Within r²SCAN+rVV10, γ-InSe (R3m) with 2 at.% of the In sublattice occupied by Cd (3.4×10^20 cm^-3) (bulk layered crystal, periodic array of neutral dopants, site beside 3 Se and 1 In (in its layer's upper half, along z), at the undoped r2SCAN+rVV10 lattice, site symmetry 3m) (remark: not checked against measurements; another form is close in energy, and other methods may prefer it) is found to have a mean NN distance dNN of Cd of 2.689 Å, a length of the shortest bond to cadmium of 2.670 Å, a largest first-shell Cd–neighbor separation of 2.748 Å, an off-site displacement of the cadmium atom of 0.08 Å, an average nearest-neighbor distance of the replaced atom in the undoped crystal of 2.680 Å and a mean Δa/a0 (free cell) of -0.119 %.